Simulation summary

When Sc4Sb3Se (Cmmm, no. 65) is calculated with HISS, the calculated Eg is 0.00 eV.